a-InGaZnO$_{4}$ (cooling rate 270 K/ps), O atom (bonded to 1 In and 2 Ga; 2.52 Å from the defect) at an O vacancy holding one H (charge +1; as H on metal; the missing O was bonded to 2 In and 2 Zn; nearest metals Zn at 1.8 Å, Zn at 1.8 Å, In at 2.6 Å, In at 2.7 Å and Ga at 2.8 Å)
functional: LAK on r2SCAN geometries
remark: such values missed their lab check; a learned potential made the glass
¹⁷O quadrupolar coupling constant C_Q: 4.42 MHz

interstitial H near the interface of Al2O3 on Al0.25Ga0.75N(0001), 4.6 Å into the Al0.25Ga0.75N from interface 1, the Ga face, (0001), of Al0.25Ga0.75N against Al2O3, bonded to 1 N at charge +1, bonded to 1 Al + 2 Ga at charge -1, Fermi level at the VBM of Al0.25Ga0.75N, against H2 molecules
functional: HSE06
remark: one site in one model; not checked against measurements
formation energy of the +1 charge state: -0.92 eV

cleavage of hydrogen from surface-bound CH$_{3}$CH(CH$_{3}$)CH$_{3}$, with CH$_{3}$CH(CH$_{2}$)CH$_{3}$ and H both staying adsorbed, on RuAl(100) terminated by aluminum
functional: rev-vdW-DF2
remark: not checked against measurements
energy of reaction with all species adsorbed separately: 0.11 eV

La-doped zinc-blende Al$_{0.83}$Sc$_{0.17}$N (12.5% of cations replaced), stress-free, one quasi-random Al34Sc8La6N48 cell
functional: LDA
remark: not checked against measurements
cell parameter a: 4.553 Å

gaseous Al(CH3)3
functional: r2SCAN+rVV10
E(dimer) − 2E(monomer), per dimer: -1.12 eV

bare Mo(110), Mo(CO)6 adsorbed on a full inhibitor layer of HCOOH (bound by HCOOH → CHO2* + ½ H2; 7.2 per nm²), less one molecule per cell,, 1.54 nm² cell
functional: transition-state theory on rev-vdW-DF2//r2SCAN+rVV10
remark: not checked against measurements; with estimated vibrations
activation energy for molecular desorption from the Arrhenius equation at 250 °C: 0.69 eV
log10[k$_{des}$,mol (s⁻¹)] at 150 °C: 10.8
log10[k$_{des}$,mol (s⁻¹)] at 250 °C: 12.4

gaseous tris(methylcyclopentadienyl)scandium (Sc(MeCp)3), C atom (bonded to 3 C and Sc; one of 3 alike), isolated molecule
functional: r2SCAN on r2SCAN+rVV10 geometries
atoms-in-molecules (AIM) charge on C in the ground state: -0.08 e
Bader charge of C with the core hole (hole charge included): -1.26 e

Si$_{3}$N$_{4}$, N PKA, β-Si3N4 structure, on a threefold axis, bonded to 3 Si, 182-atom cell at 0 K, kicked along [-0.01 0.26 -0.26 -1], 64° from pointing at a bonded neighbour, on a line that passes 1.5 Å from the N atom 2.4 Å ahead, one trajectory after a recoil of 17.2 eV
functional: r2SCAN molecular dynamics
time at which the potential energy reaches its maximum: 43.2 fs
PKA displacement magnitude Δr at maximum E$_{pot}$: 2.74 Å
shortest N-N interatomic distance in the supercell during the trajectory: 1.46 Å
minimum N–Si pair separation r$_{min}$ attained in the simulation box: 1.50 Å
shortest Si-Si interatomic distance in the supercell during the trajectory: 2.41 Å

Al-doped monoclinic Hf$_{0.5}$Zr$_{0.5}$O$_{2}$ (P21/c) with 6.25% of cation sites doped, charge-compensating O vacancies on 1.56% of O sites and uncompensated O vacancies on a further 1.56%, stress-free, one quasi-random Hf15Zr15Al2O62 cell
functional: PBEsol
remark: not checked against measurements
energy relative to the polar orthorhombic Pca2_1 phase: -30.3 meV per formula unit

gas-phase dissociative attachment (e + AsO$_{2}$(OH) → OH + AsO$_{2}$⁻)
functional: r2SCAN-D4//ωB97X-D3(BJ)
remark: not checked against measurements
thermodynamic energy threshold E$_{thr}$ at 0 K: -0.30 eV

amorphous In-Ga-Zn-O (In:Ga:Zn = 1:2:1), O atom (bonded to 3 Ga; 2.62 Å from the defect) at interstitial H (charge +1; as a hydroxyl; nearest metals Ga at 2.4 Å, Ga at 2.4 Å, Zn at 2.4 Å, Ga at 2.7 Å and Zn at 2.8 Å)
functional: r2SCAN
remark: not checked against measurements; a learned potential made the glass; without the cell's charged background, about 0.2 eV higher per unit of positive charge; with the core hole its sign may differ
initial-state O 1s core-level shift (CLS) from the mean O binding energy in the defect-free film: 0.03 eV
defect-induced initial-state shift in the O 1s binding energy of the same atom: 0.06 eV

O interstitial near the Si(110) interface with SiO$_{2}$, 7.9 Å into the Si from interface 1, bonded to 2 Si at charge 0, Fermi level at the VBM of Si, against O2 molecules
functional: HISS
remark: one site in one model; not checked against measurements
formation energy of the 0 charge state: -2.84 eV

[Sr(SO$_{4}$)(H$_{2}$O)$_{7}$] species in an aqueous medium, capped square antiprismatic, singlet, ligand bound by 2 sulfuryl O; ligand, in any protonation state: sulfate
functional: B3LYP-D4/C-PCM with 12 explicit outer waters
mean bond length from Sr to the ligand's sulfuryl O: 2.681 Å
average strontium–water bond length: 2.711 Å
number of hydrogen bonds accepted from the solute by outer-shell water molecules: 8
H-bond count with outer waters (solute as acceptor): 10

gas-phase dissociative ionization e⁻ + SiCl(OMe) → SiCl⁺ + OCH3 + 2 e⁻
functional: CCSD(T)//ωB97X-D3(BJ)
remark: not checked against measurements
thermodynamic energy threshold E$_{thr}$ at 0 K: 12.14 eV

OH⁻ attack on SiH$_{3}$-Cl in water leading to Si–Cl cleavage, 3 further explicit waters, etchant at 1 mol/L, direct path with no adduct
functional: r2SCAN-D4/SMD//B3LYP-D4
remark: this method missed its lab check; the change with temperature is unreliable; rough, as its top isn't a saddle
lg(k/s⁻¹) per bond from Eyring theory at 80 °C and c(etchant) = 1 mol/L: 7.0

Si, Zn–C complex (ZnSi–CSi), charge 0, spin 1, about C3v symmetry, nucleus: Si with 4 Si at 2.35 to 2.37 Å, 2.35 Å from the atom with the most spin, mean of 3 alike
functional: DD-PBE0 on HSE06 geometries
remark: the isotropic part lacks core polarization
²⁹Si isotropic hf coupling (A$_{xx}$ + A$_{yy}$ + A$_{zz}$)/3: 3.08 MHz
anisotropic ²⁹Si hyperfine constant b (A∥ = a + 2b): -0.62 MHz

AlFI adsorbed on the Al/Co termination of CoAl(110)
functional: rev-vdW-DF2
remark: this method missed its lab check; a bond is so stretched that an adsorbate may be little more than its pieces; some starts fell apart, so it may be short-lived
formation energy referenced to solid Al and gas-phase HF, HI and H$_{2}$: -4.80 eV

amorphous In-Ga-Zn-O (In:Ga:Zn = 1:3:2), O atom (bonded to 2 Ga and 1 Zn at 1.83 to 1.94 Å), defect-free, quenched sample 1
functional: HSE06 on r2SCAN geometries
remark: such values missed their lab check; a learned potential made the glass
¹⁷O quadrupolar coupling constant C_Q: 5.56 MHz

bare NiAl (110) substrate, N atom (bonded to 2 C and Si, and to Al of the surface; one of 2 alike) of intact adsorbed SiH(NMe2)3, coverage 1.08 per nm²
functional: r2SCAN ΔSCF on r2SCAN+rVV10 geometries
remark: its lab check passed, but had no case like this; at best metastable, as a reacted form is lower; the hole is probably overscreened in this small cell
N 1s core-level binding energy relative to E$_{F}$ (calibrated against one experimental peak): 399.90 eV

gas-phase negative ion formation via e⁻ + GeH(NH$_{2}$)$_{3}$ → Ge(NH$_{2}$)$_{3}$⁻ + H
functional: PBE0-D3(BJ)//ωB97X-D3(BJ)
remark: not checked against measurements
thermodynamic energy threshold E$_{thr}$ at 0 K: 1.89 eV

AlH(CH$_{3}$)$_{2}$Cl* → AlH(CH$_{3}$)Cl* + CH$_{3}$* on Al-terminated θ-CuAl$_{2}$(001)
functional: harmonic transition-state theory on r2SCAN+rVV10//rev-vdW-DF2
remark: the same calculation in rev-vdW-DF2 missed its lab check on barriers
common logarithm of the rate constant of the back reaction in s⁻¹ per site, at 300 °C and unit coverages: 7.2

[Ti(OH)$_{4}$(H$_{2}$O)$_{2}$]⁻ in aqueous solution, octahedral, doublet
functional: ωB97M-V/SMD//B3LYP-D4 with 12 explicit outer waters
mean total intrinsic atomic orbital (IAO) charge of the outer-shell waters: -0.46 e

alpha-cristobalite SiO$_{2}$ (101) surface, single silanol coverage 4.9 /nm², reaction O-Hf(NEtMe)3* + MeNH2 → O-Hf(NHMe)(NEtMe)2* + HNEtMe (co-reactant's ligand exchange; following O-H* + Hf(NEtMe)4 → O-Hf(NEtMe)3* + HNEtMe; the grafted Hf is bonded to one O and one OH of the surface), 1.63 nm² cell
functional: RPBE//r2SCAN+rVV10
remark: r2SCAN+rVV10 missed its lab check on barriers; a barrierless path may exist; a lower path may exist
E$_{a}$ (relative to the adsorbed state): 1.04 eV
relative energy of the transition state (zero = separated reactants): 0.72 eV

gaseous ScCl3(NHMe2), name: trichloro(dimethylamine)scandium
functional: ωB97M-V without VV10//ωB97X-D3(BJ)
remark: not checked against measurements
mean static electronic polarisability: 16.3 Å³